Simulation summary

We ran PBEsol+DMFT on Co3Au3Sn2 (space group Pm) (+1% uniaxial strain along [010]) and found that its largest lasting moment of a d shell in the paramagnet is 0.691 μB, its largest instantaneous moment of a d shell is 1.515 μB and its mass enhancement of the quasiparticles is 2.143.

We ran PBEsol+DMFT on Co2NiAg3 (space group P3m1) (+2% biaxial strain in the (0001) plane) and found that its largest lasting moment of a d shell in the paramagnet is 1.710 μB and its largest instantaneous moment of a d shell is 1.894 μB.

We ran PBEsol+DMFT on TiCo5 (space group F-43m) and found that its largest lasting moment of a d shell in the paramagnet is 1.379 μB, its largest instantaneous moment of a d shell is 1.779 μB and its mass enhancement of the quasiparticles is 2.746.

We ran PBEsol+DMFT on CoNi3Cu2 (space group P3m1) and found that its largest lasting moment of a d shell in the paramagnet is 0.982 μB, its largest instantaneous moment of a d shell is 1.666 μB and its mass enhancement of the quasiparticles is 2.237.

When Mn3O (space group P6322) (on the lattice of Mn3N) is calculated with PBEsol+DMFT, the largest lasting moment of a d shell in the paramagnet is 1.696 μB, the largest instantaneous moment of a d shell is 2.598 μB and the mass enhancement of the quasiparticles is 3.938.

We ran PBEsol+DMFT on KRuO3 (space group R-3) (+3% biaxial strain in the (0001) plane) and found that its largest lasting moment of a d shell in the paramagnet is 0.391 μB, its largest instantaneous moment of a d shell is 1.740 μB and its mass enhancement of the quasiparticles is 1.366.

When FePd3Ni4 (space group Immm) is calculated with PBEsol+DMFT, the largest lasting moment of a d shell in the paramagnet is 2.883 μB and the largest instantaneous moment of a d shell is 3.006 μB.

When YRu2Cu3 (space group P6/mmm) is calculated with PBEsol+DMFT, the largest lasting moment of a d shell in the paramagnet is 0.201 μB, the largest instantaneous moment of a d shell is 1.517 μB and the mass enhancement of the quasiparticles is 1.193.